First-principles data

Within DFT-PBE, a neutral Sc vacancy (site 1 of 4) in Al2GaInN12Sc8 [P-1, No. 2] (calculated in a cell of 24 atoms) (remark: doubtful) is found to have a net magnetic moment of the simulation cell (spin only) of 0.277 Bohr magnetons and a maximum local spin moment of 0.107 Bohr magnetons.

The (10-10) face of MgSe2Zn [P6_3mc, No. 186] (7.1 Å slab) was studied in DFT-PBEsol, where its surface energy equals 0.5 J/m^2.